| Compound | Method | Remark | Result | measured |
|---|---|---|---|---|
| monoclinic CuAl(001) on a rhombohedral InSe(0001) substrate | r2SCAN+rVV10 | this method failed a lab check: work of separation | work of separation per unit area 0.72 J/m^2 | - |
| Ge/SiGe (Ge fraction 0.8125) heterostructure, coherently strained to (001)-oriented Si0.5Ge0.5 | HSE06 + spin-orbit coupling | - | ΔEc (Si0.1875Ge0.8125 relative to Ge) -0.065 eV; ΔEv (Ge relative to Si0.1875Ge0.8125) 0.196 eV; calculated band gap Eg of Ge 0.681 eV; calculated band gap Eg of Si0.1875Ge0.8125 0.812 eV | - |
| P-3m1 SrMg2Sb2(0001) on R-3 CaSnO3(0001) | r2SCAN+rVV10 | - | work of separation per unit area 1.04 J/m^2; minimum distance across the interface d_min 2.01 angstrom; interfacial dipole energy 3.39 eV | - |
| Pt(111) on Li-ended LiAlO2(101) (γ-LiAlO2 structure) | r2SCAN+rVV10 | - | film–substrate separation 1.91 angstrom | - |
| tetragonal Ga2AsP(100) [zincblende (110)] on a cubic Ge(110) substrate | r2SCAN+rVV10 | - | work of separation per unit interface area 2.23 J/m^2; closest atomic contact across the interface 2.37 angstrom; dipole at the interface -0.04 eV | - |
| film of trigonal SnS2(0001) on rhombohedral Al4C3(0001) | r2SCAN+rVV10 with HSE06 band edges | - | ΔEv (SnS2 relative to Al4C3) -1.22 eV; ΔEc (SnS2 relative to Al4C3) -1.08 eV | - |
| amorphous AlLaO3/Si(001) insulator-semiconductor interface | r2SCAN with dielectric-dependent hybrid r2SCAN band edges | a learned potential made the glass; this method failed its lab check | hole injection barrier 3.20 eV; Ec(AlLaO3) − Ev(Si) 3.06 eV | the interface of Si with LaAlO3: valence band offset = 3.1 eV (Si's edge is the higher, film) |
| Y(0001) on HfO2(210) (polar orthorhombic hafnia structure) | r2SCAN+rVV10 | - | film–substrate separation 1.64 angstrom | - |
| cubic InP(110) on a cubic InAs(110) substrate, coincidence cell 2 | r2SCAN+rVV10 | - | work of separation per unit interface area 0.87 J/m^2; closest atomic contact across the interface 2.36 angstrom; dipole at the interface 0.11 eV | - |
| RuV gate electrode on amorphous SiO2 | r²SCAN | a learned potential made the glass | metal gate effective work function 4.084 eV; metal work function after separation from the dielectric 4.120 eV | - |
| hexagonal NbSi2(0001) on a zinc-blende ZnTe(110) substrate | r2SCAN+rVV10 | this method failed a lab check: work of separation | work of separation per unit area 1.12 J/m^2 | - |
| V3Ge/3C-SiC(001) Schottky junction | r2SCAN with HSE06 band edges | this method failed its lab check | n-type Schottky barrier 0.32 eV; p-type Schottky barrier 1.91 eV | - |